DFT results

r²SCAN+rVV10 gives the reaction Ru(chd)(CO)3 → C9H7O3Ru* + H* (by C-H scission; Ru(chd)(CO)3 = tricarbonyl(1,3-cyclohexadiene)ruthenium) at a full inhibitor layer of 3-hexyne (bound by hexyne → C6H9* + ½ H2; 3.2 per nm²), less one molecule per cell, on clean (0001) surface of ruthenium (1.57 nm² cell) a partial charge of the reacting C atom at the transition state from Bader analysis of -0.08 e and a partial charge of the reacting H atom at the transition state from Bader analysis of -0.14 e.

r²SCAN+rVV10 predicts that the reaction Hf(NMe2)4 → C8H23HfN4* + H* (by C-H scission; Hf(NMe2)4 = tetrakis(dimethylamido)hafnium) at a full inhibitor layer of methanesulfonic acid (bound by MeSO3H → CH3SO3* + ½ H2; 5.4 per nm²) on clean (111) surface of copper (1.48 nm² cell) (remark: an inhibitor lifts off the surface, over an unknown barrier; an unconfirmed saddle; includes a rearrangement of the surface; the inhibitors move aside, over an unknown barrier; the reference layer relaxed to a lower form) has a partial charge of the reacting C atom at the transition state from Bader analysis of 0.50 e and a partial charge of the reacting H atom at the transition state from Bader analysis of -0.14 e.